Computed values

Sc5IrIn4 (P4/mmm, tetragonal)
functional: DFT-PBEsol
N(E) within ~0.2 eV of EF: 0.835 states/eV per atom

Au2NbSe (R-3m, rhombohedral)
functional: DFT-r2SCAN
V/N: 21 Å3/atom

LuTiNO2 (Imma, orthorhombic)
functional: TASK
computed VBM–CBM gap: 1.0 eV

Pt3Cu2 (R-3m, rhombohedral)
functional: MEAM (force field)
shear modulus (VRH average): 55.36 GPa
VRH Young's modulus: 152.7 GPa
stiffness matrix element C11: 339.7 GPa
stiffness matrix element C12: 193.0 GPa
stiffness matrix element C13: 161.4 GPa
stiffness matrix element C33: 234.6 GPa

Co3Ni (R-3m, rhombohedral)
functional: DFT-PBEsol
V/N: 10 Å3/atom

InAl4PSb4 (I-4), at 1 GPa
functional: evGW0@r2SCAN
computed Eg (direct): 2.100 eV

CuO2 (I4_1/amd, tetragonal)
functional: DFT (LDA)
computed VBM–CBM gap: 0.0 eV

Cs2Zn2SbP (P-6m2), P-6m2 order with 50% unlike pairs
functional: DFT-PBEsol
formation energy from the elements: -0.4 eV atom⁻¹

CdMnSSe (Pmm2, orthorhombic), magnetic moments reversed on every other (110) plane
functional: revPBE0
computed VBM–CBM gap: 3.2 eV

BaCaZn2 (R3m, rhombohedral)
functional: PET-MAD-S 1.6 (machine-learned potential)
lowest q = 0 optical phonon frequency ν_opt (minus sign if imaginary): 62.13 1/cm

C6H8Cl2N2Pt (P2/c, monoclinic)
functional: SevenNet-l3i5 (machine-learned potential)
remark: doubtful: it includes the strain energy of another functional's geometry
formation energy from the elements: -0.2 eV atom⁻¹

hexagonal URe2
functional: PBEsol+SOC
N(E) within ~0.4 eV of EF: 1.804 states/eV per atom